Task: estimate the r2SCAN meta-GGA result for one excess Ag atom in TaC (Fm-3m) (having taken the site of one C, which it pushed off).
Answer: Bader charge of Ag -0.68 e, magnetic moment of Ag 0 μB, relaxation volume 24.1 Å³, shortest Ag-C distance 2.08 Å and shortest Ag-Ta distance 2.50 Å